DFT results

Compound  Case  Method  Remark  Result
wurtzite Al0.75Sc0.25N doped with Si (6.25% of cation sites), charge-compensated by cation vacancies (2.08% of cation sites)  (0001) film, biaxial strain ε = +3%, one Al32Sc12Si3N48 quasirandom cell, no domain walls  r²SCAN+rVV10  -  clamped-ion C33 358 GPa
Zn in place of Al at the 180° domain wall on (21-30) in wurtzite AlN  an IDB* with a kink every 2½ cells, whose step moves those kinks, charge -1, one defect per 82 Å² of wall  HSE06 on r²SCAN+rVV10 geometries  not checked against measurements  DW migration barrier, defect-free, same wall area 1.011 eV
the reaction Al(CH3)2* + WF6* → Al(CH3)2F* + WF5* on W(110)  -  rev-vdW-DF2  this method puts whole depositions too far uphill; an adsorbed state has a lower form, perhaps behind a barrier; a bond is so stretched that an adsorbate may be little more than its pieces  reaction energy at infinite separation of the adsorbed species -2.58 eV
pristine am-InGaZnO4 surface  Cl atom (bonded to In) of intact adsorbed InCl3, coverage 0.86 × 10¹⁴ cm⁻²  HSE06 ΔSCF on r²SCAN+rVV10 geometries  not checked against measurements; one small patch, and a learned potential made the glass  Cl 2p3/2 core-level shift with respect to In-bound Cl in gaseous InCl3 -1.72 eV
Al_Ti in the TiN(001)–m-HfO2(010)–TiN(001) capacitor stack with 7.5 surplus O per nm²  interface 1, first electrode layer from the oxide, 5 nitrogen and 1 oxygen neighbours, N = 9.4×10¹³ cm⁻²  LAK  one site in one model; not checked against measurements  defect formation energy with E_F at the electrode's Fermi level, referenced to bulk fcc Al and hcp Ti 1.55 eV
supported Nb_6 cluster on bare TiN(100)  adsorbed without reacting with the surface  RPBE  the same calculation in r2SCAN+rVV10 missed its lab check; a larger cell may hold a lower, longer shape; the program warned about an electronic state  energy of the heaped or upright form less the flat-lying form 1.37 eV
Si3Ge (P-4m2) with Bi on 6.25% of the Ge sites (7.5×10²⁰ cm⁻³)  ordered alloy, periodic array of neutral dopants, at the undoped r2SCAN lattice, no spin-orbit coupling  DFT (r2SCAN)  not checked against measurements  Fermi velocity relative to that of the undoped band, corrected for supercell zone folding 1.01; retained spectral weight (unfolded band, Fermi surface) 89 %; contribution of bismuth orbitals to the band on the Fermi surface (FS) 6.2 %; host band weight on the substitution site before doping (at the Fermi surface) 1.7 %
gas-phase reaction Al(N(CH3)2)2(EtCp) → Al(cyclo[C(CH2)CHCHCHCH])(N(CH3)2)2 + CH3  -  r²SCAN+rVV10//PBE0-D3(BJ)  not checked against measurements  reaction enthalpy Δ_rH at T = 298 K 283.6 kJ mol⁻¹
amorphous HfO2 film on amorphous InGa3Zn2O8  added C atom (bonded to 1 O at 1.20 Å and 1 Zn at 2.02 Å with an angle of 141°; 0.5 Å into the amorphous InGa3Zn2O8 from the interface) at C on O's site with added H (charge +4; spin moment 1 μB; 1.0 Å into the amorphous InGa3Zn2O8 from the interface) in a stack  hybrid DFT (HSE06)  one small model of the interface; includes a wider rearrangement of the stack; atoms move off their sites; a lower structure may be missing  carbon partial atomic charge (IAO scheme, ground state) -0.13 e
gas-phase ion-pair formation e⁻ + GaCpMe2 → GaMe2⁺ + Cp⁻ + e⁻  -  r²SCAN-D4//ωB97X-D3(BJ)  not checked against measurements  thermodynamic threshold energy at 0 K 7.14 eV
InGaZnO4 in the R3m structure with 11.1% W occupancy of the Zn positions (dopant density 1.4×10²¹ cm⁻³)  Ga/Zn layer-ordered crystal, periodic neutral dopants on C_s sites, pristine r2SCAN cell, no SOC  DFT (r2SCAN)  not checked against measurements  mean energy of the second-lowest majority-spin W d level in the conduction band (above the valence band edge) 4.66 eV; bottom of the second-lowest majority-spin W d level in the conduction band (above the valence band edge) 4.56 eV; top of the second-lowest majority-spin W d level in the conduction band (above the valence band edge) 4.81 eV; filling of the second-lowest majority-spin W d level in the conduction band 0.0 %; share on W of the second-lowest majority-spin W d level in the conduction band 61 %
In-Ga-Zn oxide (amorphous, 1:3:6 metal atomic ratio)  H atom (neighbours Ga at 1.71 Å (which has 4 O), Zn at 1.77 Å (4 O); nearest O at 2.35 and 2.41 Å) at interstitial H (charge -1; as H on metal; nearest metals Ga at 1.7 Å, Zn at 1.8 Å, Ga at 2.2 Å, Ga at 2.6 Å and In at 3.5 Å)  HSE06 on r²SCAN geometries  such values missed their lab check, which had only other elements; a learned potential made the glass; usually not the lowest form at this charge  ²H NMR quadrupolar coupling parameter C_Q 0.056 MHz; η (EFG) 0.23